Within r2SCAN, interstitial B at the coincidence interface of Pnma NiSi(010) with Ta-terminated WC-type TaN(0001) (one solute atom per 1.42 nm², matched at 5:19 surface cells, rotated by 7.4°, TaN strained by 3.5% and -3%) (remark: not checked against measurements; an idealized interface, with no sites tried inside the TaN; the host has moments that may be an artifact; the conductor would break within itself first) is found to have an EFS^seg, bulk NiSi interstitial site to TaN fracture surface (negative if bound) of -2.24 eV.